Computed values

HSE06-D3(BJ)//r2SCAN+rVV10 with a ωB97M-V cluster correction run on Si₀.₅Ge₀.₅(100)-2×1 with one H saturating the dangling bond of each dimer atom, etch step (*Ge)(*Si)(*SiH)Ge(OH) + H2O(g) + H2O(g) → (*Si)(*SiH)Ge(OH)2 + *GeH + H2O(g) (H2O breaking the Ge-Ge back bond, with a second H2O as the proton's relay), Ge centre, starting bond lengths Ge–O 1.81 Å, Ge–Si 2.40 Å, Ge–Si 2.47 Å, Ge–Ge 2.45 Å, 2.45 Å bond cleaved, surface area per cell 1.22 nm² (remark: r2SCAN+rVV10 missed its lab check on barriers; one random arrangement of the alloy) finished: barrier height ΔE‡ above the adsorbed pre-reaction complex = 2.31 eV, transition-state energy relative to the separated reactants = 1.40 eV, backward barrier from the surface-bound products = 1.29 eV
rev-vdW-DF2//r2SCAN+rVV10 run on α-cristobalite SiO₂(101) slab terminated with F at an areal density of 4.9 nm⁻², etch step (*O)3SiF + H(g) → (*O)2SiF• + *OH (H• breaking the Si-O back bond, from the O side), 1.63 nm² surface cell (remark: r2SCAN+rVV10 missed its lab check on barriers; a lower path may exist; semilocal DFT tends to lower or remove radicals' barriers) finished: barrier height ΔE‡ above the adsorbed pre-reaction complex = 1.44 eV, transition-state energy relative to the separated reactants = 1.37 eV, ΔE‡_rev = 0.60 eV, overall energy barrier (largest rise from any state to a later one) = 1.44 eV
ωB97M-V//r2SCAN+rVV10 run on LiF(100), ligand transfer F* + Zn(acac)2 → acac* + ZnF(acac), which hands acac to a top Li atom (originally bonded to 5 F), 1.18 nm² cell (remark: r2SCAN+rVV10 missed its lab check on barriers; a higher saddle may lie on the way; crowded by its periodic images; no saddle was found; the ligand ends on another atom) finished: barrier height measured from the adsorbed state = 2.72 eV, effective activation energy Ea,eff (largest uphill climb from any state to a later one, desorption included) = 2.72 eV
r2SCAN+rVV10 run on bare β-Si3N4(0001), reaction AlMe2* → AlMe* + Me* (further dissociation; following AlMe3 → AlMe2* + Me*; the grafted Al is bonded to three N and one Si of the surface), 1.50 nm² supercell (remark: not checked against measurements; a ligand had already left the adsorbed group, unlike in the equation; a lower path may exist; the starting fragment isn't quite the equation's) finished: activation energy Ea = 1.19 eV, ΔE‡_rev = 0.88 eV
HSE06-D3(BJ)//r2SCAN+rVV10 run on (111) surface of silicon with every outermost atom terminated by a single bromine atom, etch step (*Si)3SiBr + MeOH(g) → (*Si)3Si(OCH3) + HBr(g) (MeOH replacing Br), 1.15 nm² surface cell (remark: r2SCAN+rVV10 missed its lab check on barriers) finished: barrier height ΔE‡ above the adsorbed pre-reaction complex = 2.60 eV, transition-state energy relative to the separated reactants = 2.37 eV, backward barrier from the surface-bound products = 2.36 eV, largest forward energy span between any two states of the reaction profile, including desorption = 2.60 eV
HSE06-D3(BJ)//r2SCAN+rVV10 run on α-AlF3(01-12) with one added AlF3 unit, ligand transfer F* + BCl3 → Cl* + BFCl2, which hands Cl to the added Al atom (originally bonded to 5 F; already with 1 Cl in place of as many F), 1.92 nm² cell (remark: r2SCAN+rVV10 missed its lab check on barriers; a higher saddle may lie on the way; the barrier may be largely the molecule's release from another site; the saddle may be that of another motion) finished: barrier height measured from the adsorbed state = 1.45 eV, transition-state energy relative to the separated reactants = 0.42 eV, backward barrier from the adsorbed product state = 1.09 eV, effective activation energy Ea,eff (largest uphill climb from any state to a later one, desorption included) = 1.45 eV
rev-vdW-DF2//r2SCAN+rVV10 run on otherwise Cl-covered Ge(001)-2×1, reaction Br* + H* → HBr(g) (recombinative desorption) at the two atoms of one dimer (Ge-Br and Ge-H), 2.56 nm² cell (remark: r2SCAN+rVV10 missed its lab check on barriers) finished: forward activation energy = 1.26 eV, backward barrier from the adsorbed products = 0.10 eV, maximum uphill energy along the full pathway through desorption, from any state to any later one = 1.71 eV
HSE06-D3(BJ)//r2SCAN+rVV10 run on GaN(0001) with 0.75 ML Cl (relative to top-layer Ga), etch step *GaCl + HF(g) → *GaCl-F + H (on 1 N) (HF splitting its H-F bond), initial first coordination shell of one Ga: N at 1.94, 1.95, 1.97 Å and Cl at 2.17 Å, in-plane cell area 1.05 nm² (remark: not checked against measurements; a barrierless path may exist; a higher saddle may lie on the way; the polar slab has an unscreened field; the saddle covers only a later part of the step) finished: barrier height measured from the adsorbed state = 1.49 eV, transition-state energy relative to the separated reactants = 1.10 eV, overall barrier (largest rise from any state to a later one) = 1.49 eV
HSE06-D3(BJ)//r2SCAN+rVV10 run on 4H-SiC(000-1), with one H on each top C atom, etch step (*Si)3CH + O(g) → (*Si)3C• + OH(g) (O• taking H), 0.98 nm² cell (remark: this method missed its lab check on barriers; on the hexagonally stacked one of this polytype's two terraces; semilocal DFT tends to lower or remove radicals' barriers; the gas has taken charge in one state, which semilocal DFT tends to put too low) finished: barrier height measured from the adsorbed state = 0.01 eV
r2SCAN+rVV10 run on bare hexagonal La₂O₃(0001), etch step COF2(g) → COF (on 1 La and 1 O) + F (on 3 La), with the surface's La-O formed (COF2 breaking its C-F bond), 1.20 nm² surface cell (remark: not checked against measurements; the path starts from an adduct; the saddle covers only a later part of the step) finished: barrier height ΔE‡ above the adsorbed pre-reaction complex = 0.06 eV, transition-state energy relative to the separated reactants = -1.95 eV
r2SCAN+rVV10 run on non-crystalline La₂Si₂O₇, reaction Si-O + H2 → Si-H + H-O of one molecule with one Si-O bond, one representative site: d(Si–O) = 1.63 Å, attacked Si neighbors 4 O, leaving O neighbors 1 Si + 2 La, ∠Si–O–X = 103°, 134° from this bond (remark: barely checked against measurements; a learned potential made the glass; other bonds change too; probably about 0.2 eV too low, to judge by coupled cluster on molecules; the search is unsure in glasses with a metal; the highest of 2 saddles; includes the molecule's move from another atom, where it may react more easily) finished: ETS − E(lowest state of the molecule beside the bond) = 2.17 eV
rev-vdW-DF2//r2SCAN+rVV10 run on amorphous GaF3, ligand transfer F* + TiCl4 → Cl* + TiFCl3, which hands Cl to a top Ga atom (originally bonded to 5 F), 1.39 nm² cell (remark: r2SCAN+rVV10 missed its lab check on barriers; a higher saddle may lie on the way; a ligand has nearly transferred in the adsorbed state; a lower path may exist; one site of one small amorphous model; the barrier may be largely the molecule's release from another site; the saddle may be that of another motion) finished: barrier height measured from the adsorbed state = 0.16 eV
rev-vdW-DF2//r2SCAN+rVV10 run on alpha-Al₂O₃(0001) bearing 5.1 terminal OH/nm² and 5.1 bridging OH/nm², etch step *Al + *OH + HCl(g) → *Al-Cl + H2O(g) (HCl turning OH into H2O), 1.37 nm² surface cell (remark: not checked against measurements; a barrierless path may exist; a higher saddle may lie on the way; the saddle covers only a later part of the step) finished: activation energy relative to the start of the reaction path = 0.05 eV, transition-state energy relative to the separated reactants = -0.69 eV, largest forward energy span between any two states of the reaction profile, including desorption = 0.78 eV
rev-vdW-DF2//r2SCAN+rVV10 run on hydroxylated m-HfO₂(-111) surface with 2.3 nm⁻² terminal and 2.3 nm⁻² bridging OH, reaction O-H* + Ge2H6 → O-GeH3* + GeH4 (first ligand exchange; GeH3 = germyl), 1.31 nm² supercell (remark: r2SCAN+rVV10 missed its lab check on barriers) finished: intrinsic activation energy (adsorbed state to transition state) = 1.15 eV, transition-state energy relative to the separated reactants = 0.54 eV, backward activation energy from the adsorbed product complex = 0.90 eV, maximum rise in energy from any state to a later one on the full reaction and desorption profile = 1.15 eV
PBE0-D3(BJ) on r2SCAN+rVV10 geometries run on non-crystalline TiSi₂O₆, reaction Ti-O + NH3 → Ti-NH2 + H-O of one molecule with one Ti-O bond, scission of one typical 1.79 Å bond, first shell of attacked Ti: 4 O, of departing O: 1 Si + 1 Ti, O-centered angle involving this bond 129° (remark: barely checked against measurements; a learned potential made the glass; other bonds change too; probably about 0.2 eV too low, to judge by coupled cluster on molecules; the search is unsure in glasses with a metal; includes the molecule's move from another atom, where it may react more easily; the attacked bond doesn't fully break) finished: ETS − E(lowest state of the molecule beside the bond) = 2.15 eV
r2SCAN+rVV10 run on Ru(0001) with an ordered (2×2) adlayer of hcp-site O at θ = 1/4, reaction InMe3 → InMe2* + Me* (dissociative adsorption), 1.01 nm² surface cell (remark: this method missed its lab check on barriers; a barrierless path may exist; a higher saddle may lie on the way; the saddle covers only a later part of the step; the saddle may be that of another motion) finished: activation energy from the start of the reaction path = 0.08 eV, transition-state energy relative to the separated reactants = -1.64 eV, overall energy barrier (largest rise from any state to a later one) = 0.08 eV